DFT results

With WC, we obtain for Co2AuCu3Sn6 (P312) an electronic DOS in a window of about ±0.4 eV centered on the Fermi energy of 0.536 states/eV per atom.
Calculations on Hf3Zr3CoAl2 (P-62m) with WC (remark: doubtful: it includes the strain energy of another functional's geometry) yield a formation energy of -0.32 eV per atom.
With TASK, we obtain for a neutral chlorine-site vacancy in a sheet of CaPb2O2Cl2 (35-site supercell) (remark: doubtful) a valence band maximum below the vacuum level of 3.61 eV.
Calculations on LiAgUF8 (I-4m2) with hybrid DFT (HSE06) yield a highest zone-center phonon frequency of the computed cell of 586.4 1/cm.
Calculations on lanthanum substituting for barium (site 2 of 2) in Ba3ScNb2O9 (P-3m1) (on 1 of 6 sublattice sites) with PBEsol+DMFT yield a maximum PM-phase persistent d-shell moment of 0.314 μ_B and a largest equal-time local magnetic moment of any d shell of 1.468 μ_B.
Calculations on V3AsN(110) (Cmcm) (film thickness 11.7 Å) with r2SCAN+D3(BJ)-ATM yield an E_vac − E_F of 3.86 eV.
With DFT-LDA, we obtain for Hf2RuRh(110) (P4/mmm) (film thickness 6.8 Å) (remark: doubtful: it includes the strain energy of another functional's geometry) a surface energy γ of 2.19 J/m2.
With DFT (r2SCAN), we obtain for the (100) surface of SrNi2Si2N (I4/mmm) (3.8 Å film) an electronic DOS in a window of about ±0.2 eV centered on the Fermi energy of 0.504 states/eV per atom.
Calculations on TaTiAl2 (P4/mmm) with hybrid DFT (HSE06) yield an electronic DOS in a window of about ±0.4 eV centered on the Fermi energy of 0.460 states/eV per atom.
With hybrid DFT (HSE06), we obtain for NbAuAl(11-20) (P63/mmc) (film thickness 8.8 Å) (remark: doubtful: it includes the strain energy of another functional's geometry) a surface energy γ of 1.72 J/m2.
Calculations on a neutral Y vacancy (site 3 of 3) in Y5C (R-3m) (24-atom cell, Y-rich) with BEEF-vdW (remark: doubtful: it includes the strain energy of another functional's geometry) yield a formation enthalpy of 2.11 eV.
Calculations on cobalt substituting for ruthenium (next to 4 Mo, 4 Ni and 4 Ru) in MoRu4Ni3 (Pmm2) (on 1 of 16 sublattice sites) with DFT (r2SCAN) yield an electronic DOS in a window of about ±0.4 eV centered on the Fermi energy of 1.150 states/eV per atom.
Calculations on Mn3FeSn2F12 (C2) with DFT (PBEsol) (remark: doubtful: the cell and its end members may not have kept one structure) yield an E_mix (ref. Mn2SnF6 and Fe2SnF6, both P-31m) of 14.44 meV/atom.
With r2SCAN+SOC, we obtain for MoRuAl(110) (I4mm) (film thickness 8.3 Å) an E_vac − E_F of 4.63 eV.
With AM05, we obtain for PdCrO4(010) (Cmmm) (film thickness 9.5 Å) an electronic DOS in a window of about ±0.2 eV centered on the Fermi energy of 0.538 states/eV per atom, a DOS spin polarization near E_F of 48.04 % and a maximum site-projected spin moment of 1.229 μ_B.
With r2SCAN+rVV10, we obtain for Y5Ir4Ni(110) (P4/mmm) (film thickness 7.1 Å) an electronic DOS in a window of about ±0.2 eV centered on the Fermi energy of 0.549 states/eV per atom.
Calculations on a (100) slab of Pd4Au4Bi (~9 Å thick, indexed on the ordered crystal's axes, outermost Au replaced by Cd) with DFT (PBEsol) yield an E_vac − E_F of 4.50 eV.
With DFT (PBEsol), we obtain for Ir2ZnAl (P4/mmm) an electronic DOS in a window of about ±0.4 eV centered on the Fermi energy of 0.305 states/eV per atom, a Hill shear modulus of 120.7 GPa, a VRH-averaged elastic modulus E of 310.7 GPa, a single-crystal elastic constant C11 of 379.6 GPa, a single-crystal elastic constant C12 of 174.8 GPa and a single-crystal elastic constant C13 of 177.3 GPa.
Calculations on Cr3Pt2Au3 (Cmmm) with r2SCAN+rVV10 (remark: not the ground state) yield an electronic DOS in a window of about ±0.4 eV centered on the Fermi energy of 0.716 states/eV per atom, a DOS spin polarization near E_F of 59.86 %, a maximum site-projected spin moment of 3.775 μ_B and an E_mix (ref. Cr3Pt5 and Cr3Au5, both Cmmm) of 32.97 meV/atom.
With DFT (PBEsol), we obtain for Cs2PbSbH(010) (P21/m) (film thickness 9.3 Å) a valence band maximum below the vacuum level of 2.73 eV.
With PBEsol+DMFT, we obtain for Fe2PdAl2B2(100) (Cmmm) (film thickness 5.8 Å) a maximum PM-phase persistent d-shell moment of 1.205 μ_B, a largest equal-time local magnetic moment of any d shell of 2.036 μ_B and a ratio of the quasiparticle effective mass to the band mass of 2.342.
With hybrid DFT (HSE06), we obtain for Al3PO7 (R3m) a calculated largest eigenvalue gap in the neighborhood of the Fermi level of 7.445 eV and a calculated HOMO-LUMO energy gap ΔE_HL of 7.445 eV.
Calculations on nickel substituting for calcium in CaCu2O3 (Pmmn) (on 1 of 8 sublattice sites) with hybrid DFT (HSE06) (remark: doubtful: the cells may be in different spin or electronic states, so their differences needn't come from the stated change) yield an electronic DOS in a window of about ±0.4 eV centered on the Fermi energy of 0.000 states/eV per atom.
Calculations on BaCaSnP2 (Cmc21) with MACE-MPA-0 (machine-learned potential) yield a formation energy of -0.83 eV per atom.